* MgO (Fm$\bar{3}$m), Li$_\text{Mg}$–N$_\text{O}$ center, charge 0, S = 1, approximately C2v symmetry: r2SCAN on HSE06 geometries combined contribution of all lithium atoms to the net spin magnetisation 0.01 electrons, combined contribution of all magnesium atoms to the net spin magnetisation 0.04 electrons, combined contribution of all nitrogen atoms to the net spin magnetisation 1.50 electrons, combined contribution of all oxygen atoms to the net spin magnetisation 0.44 electrons
* zincite (ZnO), Li$_\text{Zn}$–N$_\text{O}$ center, defect charge -1, electron spin 1/2, point symmetry close to C_3v: r2SCAN on HSE06 geometries combined contribution of all lithium atoms to the net spin magnetisation 0.04 electrons, combined contribution of all nitrogen atoms to the net spin magnetisation 0.82 electrons, combined contribution of all oxygen atoms to the net spin magnetisation 0.09 electrons, combined contribution of all zinc atoms to the net spin magnetisation 0.05 electrons